Simulation summary

a Ba2PoMnO6(110) slab (Fm-3m) (5.8 Å thick) was studied in DFT-r2SCAN (remark: not the ground state), where its IP equals 4.74 eV.